Crystal & Symmetry & System & Method & Remark & ²⁹Si a_iso [MHz] & ²⁹Si anisotropic HFCC A_aniso (A∥ = A_iso + 2A_aniso) [MHz] \\
\hline
diamond cubic Si & Fd-3m, No. 227 & O_i–Pt_Si, charge -1, spin 1/2, about Cs symmetry, nucleus: Si with 1 Pt at 2.34 Å and 3 Si at 2.34 to 2.36 Å, 2.34 Å from the atom with the most spin, mean of 2 alike & r2SCAN on HSE06 geometries & sensitive to the k-mesh; rough, as it's sensitive to the k-mesh; the isotropic part lacks core polarization & -92.4 & -15.9 \\
β-Si3N4 & P63/m & C on Si's site next to P on Si's site, charge 0, spin 1/2, about C1 symmetry, nucleus: Si with 4 N at 1.75 to 1.78 Å, 2.99 Å from the atom with the most spin & hybrid DFT (HSE06) & the isotropic part lacks core polarization & -65.7 & -3.90 \\
zincblende SiC & - & V_Si–N_C, 3C polytype, charge 0, spin 3/2, about C3v symmetry, nucleus: Si with 4 C at 1.84 to 1.90 Å, 1.84 Å from the atom with the most spin, mean of 6 alike & DD-PBE0 on HSE06 geometries & a state with opposed spins is lower; not HSE06's ground state; the isotropic part lacks core polarization & 10.0 & 0.16 \\
tetragonal HfSiO4 & I4_1/amd, No. 141 & V_O–V_O, charge -1, spin 1/2, about C1 symmetry, nucleus: Si with 3 O at 1.69 to 1.70 Å, 3.02 Å from the atom with the most spin & hybrid DFT (HSE06) & this charge is never the stable one; the isotropic part lacks core polarization & 77.2 & -5.76 \\
α-quartz SiO2 & P3_221, No. 154 & H_i–B_Si, charge +1, spin 1/2, about C1 symmetry, nucleus: Si with 4 O at 1.60 to 1.65 Å, 3.39 Å from the atom with the most spin & PBEsol on HSE06 geometries & HSE06, which gave the structure, may spread the hole too far; the isotropic part lacks core polarization & 9.27 & -0.52 \\
sinoite (Si2N2O) & - & point defect Fe_Si, charge 0, spin 2, about C1 symmetry, nucleus: Si with 1 O at 1.62 Å and 3 N at 1.70 to 1.73 Å, 3.11 Å from the atom with the most spin & PBEsol on HSE06 geometries & the isotropic part lacks core polarization & -6.00 & -0.75 \\